At the HISS+SOC level, Nb6NiCu in Pm-3 shows a calculated VBM–CBM gap of 0.00 eV.
According to DFT-PBEsol, Co2ZrEr in Fm-3m, #225 (-3% biaxial strain in the (110) plane) (remark: doubtful) has a density of states within about 0.2 eV of the Fermi energy of 1.938 states/eV per atom, a mean Fermi speed of 1.371 10⁵ m/s, a DOS spin polarization near E_F of -64.74 % and an E_strained − E_unstrained of 18.56 meV per atom.